Computed values

r²SCAN gives an O atom (bonded to 1 In and 3 Zn; 3.52 Å from the defect) at interstitial H (charge +1; as a hydroxyl; nearest metals Zn at 2.2 Å, Ga at 2.3 Å, In at 2.4 Å, In at 2.6 Å and Zn at 2.7 Å) in amorphous InGaZnO4 (remark: not checked against measurements; a learned potential made the glass; without the cell's charged background, about 0.2 eV higher per unit of positive charge; with the core hole its sign may differ) an initial-state ΔBE(O 1s) vs. the O mean in the defect-free film of 0.07 eV and an initial-state ΔBE(O 1s) vs. the same atom without the defect of 0.16 eV.